Calculated properties

We ran r2SCAN meta-GGA on hexagonal InMnO3 [P63cm, no. 185] and found that its E_f is -1.97 eV/atom.

We ran r2SCAN meta-GGA on CaZn7O8 [P3m1] and found that its E_f is -1.79 eV/atom.

When Be15Zn16HgSe32 [I-4, no. 82] is calculated with B3LYP, the E_f is -0.91 eV/atom.

We ran r2SCAN meta-GGA on CoWSi [Pnma, no. 62] and found that its E_f is -0.30 eV/atom.

We ran r2SCAN meta-GGA on GaAu4 [P21/m, no. 11] and found that its E_f is -0.05 eV/atom.

We ran revTPSS on Mg4Ca7SrO12 [P3m1, no. 156] and found that its E_f is -2.82 eV/atom.

Experimentally, MoB2 (hexagonal, P6/mmm) has a formation enthalpy of -96.2 kJ/mol (298 K). We ran r2SCAN+rVV10 on β-MoB2 [R-3m] and found that its E_f is -0.46 eV/atom.

When SnPt6La2 [R-3m, no. 166] (no spin) is calculated with r2SCAN meta-GGA, the E_f is -0.93 eV/atom.